Simulation summary

GGA-PBEsol predicts that the step along [-12-10] on the (10-10) surface of Co (P63/mmc) (unreconstructed, terrace ending in a close pair of planes, one layer high, from the vicinal (20-21) surface with terraces 7.9 Å wide, second lowest-energy edge termination in PBEsol, whose least coordinated atom is Co with 6 neighbours) (remark: such dipoles came out smaller than the few measured ones) has a step dipole moment per period (positive if it lowers the work function) of 0.211 D.